Calculated properties

a TaWN2(11-20) slab (P-6m2) (d_slab = 5.8 Å) was studied in PBE, where its average nearest-neighbor distance ⟨d_NN⟩ equals 2.096 Å, its geometric slab thickness excluding atomic radii equals 4.225 Å and its closest atom–atom distance equals 2.040 Å.
Within PBEsol, the (001) surface of AlTaO4 (C2/m) (12.3 Å film) is found to have an average nearest-neighbor distance ⟨d_NN⟩ of 1.867 Å, a geometric slab thickness excluding atomic radii of 10.77 Å and a closest atom–atom distance of 1.794 Å.
Within r2SCAN+D3(BJ), a freestanding sheet of ZrPtS2Se2 (Pm) (2 ML) is found to have an average nearest-neighbor distance ⟨d_NN⟩ of 2.468 Å, a thickness d from the bottommost to the topmost atom of 9.177 Å and an average interlayer distance d of 5.974 Å.
A freestanding sheet of InSe (indium(II) selenide) (R3m) (3 ML) was studied in PBE+D3(BJ), where its average nearest-neighbor distance ⟨d_NN⟩ equals 2.656 Å, its thickness d from the bottommost to the topmost atom equals 21.99 Å and its average interlayer distance d equals 8.308 Å.
Within PBE+D3(BJ), a freestanding sheet of WReS2Te2 (Pm) (2 ML) is found to have an average nearest-neighbor distance ⟨d_NN⟩ of 2.491 Å, a thickness d from the bottommost to the topmost atom of 10.84 Å and an average interlayer distance d of 6.881 Å.
The (010) surface of nisbite (nickel diantimonide) (d_slab = 15.9 Å) was studied in PBE, where its average nearest-neighbor distance ⟨d_NN⟩ equals 2.531 Å, its geometric slab thickness excluding atomic radii equals 14.53 Å and its closest atom–atom distance equals 2.487 Å.
a TaW2(001) slab (Fmmm) (d_slab = 13.5 Å) was studied in PBEsol, where its average nearest-neighbor distance ⟨d_NN⟩ equals 2.713 Å, its geometric slab thickness excluding atomic radii equals 11.17 Å and its closest atom–atom distance equals 2.700 Å.
a FeSbAs(100) slab (Pmn2_1) (d_slab = 4.6 Å) was studied in PBE (remark: doubtful), where its average nearest-neighbor distance ⟨d_NN⟩ equals 2.279 Å, its geometric slab thickness excluding atomic radii equals 3.083 Å and its closest atom–atom distance equals 1.971 Å.